IrGe in contact with InP(001) by r2SCAN meta-GGA -> interface energy 0.71 J/m²
α-Co$_2$Si(101)/tetragonal FePt(100) by r2SCAN+rVV10 -> shortest distance across 2.30 Å, contact potential 1.09 eV
rhombohedral LaAlO$_3$(10$\bar{1}$4)/α-CaF$_2$(110) by r2SCAN+rVV10 -> work of separation 1.06 J/m², shortest distance across 2.27 Å, interface dipole 1.61 eV
Ta$_2$C(01$\bar{1}$1) covered by Sc(0001) by r2SCAN+rVV10 -> work of separation 3.62 J/m², work of adhesion (at most twice the metal's surface energy) 3.00 J/m², contact angle 0 degrees, spacing 2.32 Å
SrMoO$_4$(112) covered by CuAu(101) by r2SCAN+rVV10 with HSE06 band edges -> electron barrier 1.42 eV
crystalline Zr$_3$YC$_4$ gate on a-HfO$_2$, interfacial oxygen 2 nm⁻² by r2SCAN meta-GGA (remark: a learned potential made the glass; this method failed its lab check) -> effective work function 3.492 eV
cubic TiW(110) [bcc (110)]/tetragonal CuAlS$_2$(110) by r2SCAN+rVV10 -> shortest distance across 2.43 Å, interface dipole 0.30 eV
cubic ZnS(110) on a tetragonal CuGaSe$_2$(110) substrate by r2SCAN+rVV10 with HSE06 band edges (remark: this method missed its lab check) -> conduction offset (film less substrate) 0.78 eV
Pb on diamond(110) by r2SCAN meta-GGA -> interface energy 4.30 J/m²
B in place of Si at the interface of CoSi2(111) on Si(111), type A, 1.95×10¹⁴ per cm² by r2SCAN meta-GGA (remark: another sort of site lies lower; a nearly equal site gives another shift; the Fermi level reaches a band edge; a lone dopant may differ; an idealized interface; this method failed its lab check) -> shift of the electron barrier (doped less clean) 0.50 eV
P4mm PbTiO3(100) on I-42m Cu2CdSnTe4(001) by r2SCAN+rVV10 -> work of separation 0.55 J/m², shortest distance across 1.96 Å, interface dipole -0.41 eV
trigonal ZrTe$_2$(0001)/orthorhombic Bi$_2$O$_2$S(021) by r2SCAN+rVV10 (remark: this method failed a lab check: work of separation) -> work of separation 0.28 J/m²
crystalline TaTiC$_2$ gate on a-Al$_2$O$_3$ by r2SCAN meta-GGA (remark: a learned potential made the glass) -> work function of the parted electrode 3.566 eV, unrelaxed work of separation 1.284 J/m²
CuAu(101) on Li3PO4(010) (lithiophosphate structure) by r2SCAN+rVV10 with HSE06 band edges -> electron barrier 4.64 eV
YS in contact with c-BN(110) by r2SCAN meta-GGA -> interface energy 2.58 J/m²
IrSn in contact with AlGaSb$_2$(001) by r2SCAN meta-GGA -> interface energy 0.49 J/m²